DFT results

Hf3AlP [Cmcm, no. 63] by DFT (LDA) => electronic density of states near the Fermi level (within about 0.2 eV) 0.708 states/eV per atom
Y2Ga2Ti2N [I4/mmm, no. 139] by PET-MAD-S 1.6 (machine-learned potential) => K_0 58 GPa
ordered AlSe0.2S0.8 [Immm, no. 71] by hybrid DFT (HSE06) => heat of formation -0.51 eV/atom
MgSc3O [Cmcm, no. 63] by SevenNet-0 (machine-learned potential) (remark: doubtful: it relaxed to a cell whose proportions differ from the given one's by over 8%) => lowest Γ-point phonon frequency excluding acoustic modes (imaginary reported as negative) 68.86 cm⁻¹
VCr2AlB4 [Pmmm, no. 47] by DFT (PBEsol) => heat of formation -0.64 eV/atom
C11H24Cl6Ga2Te2 [P-1], at 1 GPa by r2SCAN+D3(BJ) => orientationally averaged effective hole mass (harmonic average) 5.432 m₀
Ag5Ga3 [C2/m] by hybrid DFT (HSE06) => heat of formation 0.00 eV/atom
TiWPt2Si4 [P2/m, no. 10] by DFT (r2SCAN) => atomic volume 14.8 Å³/atom
Si4AsN3O2 [Cc], P1 order with 31% unlike pairs by DFT (r2SCAN) => heat of formation -1.43 eV/atom
ZrMnSb [P4/nmm, no. 129] by MACE-MPA-0 (machine-learned potential) (remark: doubtful: it relaxed to a cell whose proportions differ from the given one's by over 8%) => atomic volume 19.4 Å³/atom
Au5In [P2/m, no. 10] by DFT (r2SCAN) => heat of formation -0.09 eV/atom
HfPtAu7 [Imm2] by hybrid DFT (HSE06) => electronic density of states near the Fermi level (within about 0.2 eV) 0.325 states/eV per atom
C6H18Cr2N12 [R-3, no. 148], -0.8% uniaxial deformation along [1-100] by rVV10 => highest spin magnetic moment among all atomic sites 2.663 μB, energy relative to the unstrained structure 0.042 meV/atom, axial stress under uniaxial loading (tensile positive) -0.177 GPa
Mg4GaSn5 [P4/mmm], +3% uniaxial strain along [110], other dimensions held by DFT (r2SCAN) => reflectivity R(λ = 589 nm) 71.83 %, refractive index at 589 nm 2.459, extinction coefficient at 589 nm 4.791, refractive index at 193 nm 0.238, extinction coefficient at 193 nm 1.999
CsRbWO4 [I-4, no. 82], keeping the CsRbOsO4 lattice by DD-r2SCANH => theoretical direct gap E_g,dir 8.433 eV
AgAuS [P1, no. 1], P1-ordered, unlike-pair fraction 62% by PET-OMat-S+D3(BJ) (machine-learned potential) => atomic volume 22.4 Å³/atom
MgTaCo4Ga2 [P4/mmm, no. 123], +2.25% uniaxial deformation along [110] by DFT (r2SCAN) => theoretical bandgap energy 0.00 eV
In2Ga3Al3N8 [P3m1, no. 156] by DFT (PBEsol) => orientationally averaged effective hole mass (harmonic average) 0.667 m₀
Hf2Nb3MoN6 [Amm2, no. 38] by DFT (PBEsol) => theoretical bandgap energy 0.00 eV
Bi3S4 [R-3m, no. 166], +0.8% biaxial strain parallel to (0001) by r2SCAN+D3(BJ) => electronic density of states near the Fermi level (within about 0.2 eV) 0.333 states/eV per atom, energy relative to the unstrained structure 0.920 meV/atom, mean in-plane stress (negative in compression) 0.784 GPa
KHBr2 [R-3m, no. 166] by HISS => K_0 10 GPa
CoPt2Cu3 [Pmmm, no. 47], +1% biaxial strain parallel to (001) by PET-OMat-S (machine-learned potential) => energy relative to the unstrained structure 2.438 meV/atom, mean in-plane stress (negative in compression) 2.965 GPa
Ne [Fm-3m], at 4 GPa by HSE06+D3 (remark: doubtful: two programs disagree under rVV10) => atomic volume 13.5 Å³/atom
Ag3TaS3Te [R3m, no. 160] by MACE-MPA-0 (machine-learned potential) => heat of formation -0.45 eV/atom